a-Ga-Zn-O (cation ratio Ga:Zn = 1:1), Zn atom (bonded to 4 O; 3.88 Å from the defect) at an O vacancy with one H 2.2 Å away (charge -1; as H on metal; the missing O was bonded to 1 Ga and 3 Zn; the metals nearest to the vacant site are Zn at 1.5 Å, Zn at 1.9 Å, Zn at 2.1 Å, Ga at 2.3 Å and Ga at 3.4 Å) / LAK on r²SCAN geometries (remark: such values missed their lab check; a learned potential made the glass; the structure isn't a minimum in HSE06; metals trap two of the electrons) / ⁶⁷Zn NQCC (C_Q): 14.5 MHz
a-In-Zn-O (cation ratio In:Zn = 1:3), Zn atom (bonded to 4 O at 1.85 to 2.19 Å), defect-free, quenched sample 6 / r²SCAN (remark: such values missed their lab check; a learned potential made the glass; the sign means little, as η is near 1) / ⁶⁷Zn NQCC (C_Q): 28.7 MHz / η (EFG): 0.97
a-Ga-Zn-O (cation ratio Ga:Zn = 1:5), Zn atom (bonded to 4 O; 3.83 Å from the defect) at an O vacancy holding one H (charge -1; as H on metal; the missing O was bonded to 4 Zn; nearest metals Zn at 1.9 Å, Zn at 2.0 Å, Zn at 2.1 Å, Zn at 2.2 Å and Zn at 3.4 Å) / HSE06 on r²SCAN geometries (remark: such values missed their lab check; a learned potential made the glass; it may ionize in a larger cell; metals trap two of the electrons, and in HSE06 such forms are almost never as stable as charge +1) / ⁶⁷Zn NQCC (C_Q): 11.7 MHz
amorphous mixed oxide of indium, gallium and zinc in the atomic proportions 1:1:4, Zn atom (bonded to 4 O; 3.08 Å from the defect) at interstitial H (charge -1; as H on metal; nearest metals Zn at 1.6 Å, Zn at 1.7 Å, In at 2.9 Å, In at 2.9 Å and Zn at 3.0 Å) / LAK on r²SCAN geometries (remark: such values missed their lab check; a learned potential made the glass; usually not the lowest form at this charge) / ⁶⁷Zn NQCC (C_Q): -10.7 MHz
a-In-Zn-O (cation ratio In:Zn = 1:5), Zn atom (bonded to 4 O; 3.52 Å from the defect) at an O vacancy with one H 2.7 Å away (charge -1; as H on metal; the missing O was bonded to 4 Zn; the metals nearest to the vacant site are Zn at 1.6 Å, Zn at 1.7 Å, Zn at 1.7 Å, Zn at 2.8 Å and Zn at 3.1 Å) / HSE06 on r²SCAN geometries (remark: such values missed their lab check; a learned potential made the glass; metals trap two of the electrons, and in HSE06 such forms are almost never as stable as charge +1) / ⁶⁷Zn NQCC (C_Q): 17.4 MHz
amorphous mixed oxide of indium, gallium and zinc in the atomic proportions 1:1:2, Zn atom (bonded to 4 O; 3.02 Å from the defect) at interstitial H (charge -1; as a hydroxyl; nearest metals Ga at 2.3 Å, Zn at 2.5 Å, Ga at 2.5 Å, Ga at 2.8 Å and Zn at 3.0 Å) / LAK on r²SCAN geometries (remark: such values missed their lab check; a learned potential made the glass; metals trap two of the electrons, and in HSE06 such forms are almost never as stable as charge +1; includes a lasting rearrangement of the glass; the sign means little, as η is near 1) / ⁶⁷Zn NQCC (C_Q): -23.4 MHz
amorphous In-Ga-Zn oxide (In:Ga:Zn = 1:4:1), Zn atom (bonded to 4 O; 3.00 Å from the defect) at an O vacancy with one H 3.1 Å away (charge -1; as H on metal; the missing O was bonded to 3 Ga; the metals nearest to the vacant site are Ga at 1.6 Å, Ga at 2.3 Å, Ga at 2.6 Å, Ga at 3.0 Å and Zn at 3.2 Å) / LAK on r²SCAN geometries (remark: such values missed their lab check; a learned potential made the glass; it may ionize in a larger cell; metals trap two of the electrons, and in HSE06 such forms are almost never as stable as charge +1; includes a lasting rearrangement of the glass; the sign means little, as η is near 1) / ⁶⁷Zn NQCC (C_Q): -10.2 MHz
a-Ga-Zn-O (cation ratio Ga:Zn = 2:1), Zn atom (bonded to 4 O at 1.93 to 2.03 Å), defect-free, quenched sample 8 / r²SCAN (remark: such values missed their lab check; a learned potential made the glass) / ⁶⁷Zn NQCC (C_Q): 10.9 MHz / η (EFG): 0.04
a-Ga-Zn-O (cation ratio Ga:Zn = 1:2), Zn atom (bonded to 4 O; 2.83 Å from the defect) at interstitial H (charge -1; as a hydroxyl; nearest metals Ga at 2.4 Å, Ga at 2.6 Å, Zn at 2.6 Å, Zn at 2.8 Å and Zn at 3.0 Å) / LAK on r²SCAN geometries (remark: such values missed their lab check; a learned potential made the glass; metals trap two of the electrons, and in HSE06 such forms are almost never as stable as charge +1) / ⁶⁷Zn NQCC (C_Q): -16.9 MHz
amorphous mixed oxide of indium, gallium and zinc in the atomic proportions 1:3:6, Zn atom (bonded to 4 O; to 5 O without the defect; 3.65 Å from the defect) at interstitial H (charge -1; as a hydroxyl; nearest metals Zn at 2.5 Å, Zn at 2.6 Å, In at 2.7 Å, In at 2.8 Å and In at 3.1 Å) / r²SCAN (remark: such values missed their lab check; a learned potential made the glass; metals trap two of the electrons, and in HSE06 such forms are almost never as stable as charge +1) / ⁶⁷Zn NQCC (C_Q): 25.6 MHz / η (EFG): 0.39
amorphous mixed oxide of indium, gallium and zinc in the atomic proportions 2:1:2, Zn atom (bonded to 4 O; 3.64 Å from the defect) at an O vacancy with one H 2.1 Å away (charge -1; as H on metal; the missing O was bonded to 3 In and 1 Zn; the metals nearest to the vacant site are Zn at 1.7 Å, In at 1.7 Å, In at 2.1 Å, In at 2.6 Å and Zn at 3.6 Å) / r²SCAN (remark: such values missed their lab check; a learned potential made the glass; it may ionize in a larger cell; metals trap two of the electrons, and in HSE06 such forms are almost never as stable as charge +1) / ⁶⁷Zn NQCC (C_Q): 18.5 MHz / η (EFG): 0.86
a-In-Zn-O (cation ratio In:Zn = 1:2), Zn atom (with a share of the trapped electrons; neighbours O at 1.97, 1.97 and 2.22 Å; nearest metal Zn at 2.36 Å; 2.2 Å from the defect) at interstitial H (charge -1; as a hydroxyl; nearest metals Zn at 2.2 Å, Zn at 2.5 Å, Zn at 2.6 Å, In at 2.8 Å and In at 2.9 Å) / LAK on r²SCAN geometries (remark: such values missed their lab check; a learned potential made the glass; it may ionize in a larger cell; metals trap two of the electrons, and in HSE06 such forms are almost never as stable as charge +1) / ⁶⁷Zn NQCC (C_Q): 20.7 MHz / η (EFG): 0.59
amorphous mixed oxide of indium, gallium and zinc in the atomic proportions 2:1:3, Zn atom (bonded to 4 O at 1.97 to 2.05 Å), defect-free, quenched sample 5 / r²SCAN (remark: such values missed their lab check; a learned potential made the glass) / ⁶⁷Zn NQCC (C_Q): -10.6 MHz / η (EFG): 0.32
amorphous mixed oxide of indium, gallium and zinc in the atomic proportions 5:1:6, Zn atom (bonded to 4 O and 1 H; to 4 O without the defect; 1.79 Å from the defect) at interstitial H (charge -1; as H on metal; nearest metals Zn at 1.7 Å, Zn at 1.8 Å, Zn at 2.9 Å, Zn at 2.9 Å and In at 3.1 Å) / LAK on r²SCAN geometries (remark: such values missed their lab check; a learned potential made the glass; usually not the lowest form at this charge) / ⁶⁷Zn NQCC (C_Q): 18.1 MHz
amorphous In-Ga-Zn oxide (In:Ga:Zn = 3:1:1), Zn atom (bonded to 4 O; 2.29 Å from the defect) at an O vacancy holding one H (charge +1; as H on metal; the missing O was bonded to 2 In and 2 Zn; nearest metals Zn at 1.5 Å, In at 2.2 Å, In at 2.3 Å, Zn at 2.3 Å and Zn at 3.4 Å) / LAK on r²SCAN geometries (remark: such values missed their lab check; a learned potential made the glass) / ⁶⁷Zn NQCC (C_Q): 24.4 MHz
amorphous InGaZnO4 cooled from the melt at 3 K/ps, Zn atom (bonded to 5 O; 3.85 Å from the defect) at an O vacancy (charge +2; the missing O was bonded to 1 Ga and 2 Zn; nearest metals Zn at 2.1 Å, Ga at 2.1 Å, Zn at 2.9 Å, In at 2.9 Å and Ga at 3.1 Å) / LAK on r²SCAN geometries (remark: such values missed their lab check; a learned potential made the glass; includes a lasting rearrangement of the glass) / ⁶⁷Zn NQCC (C_Q): 16.4 MHz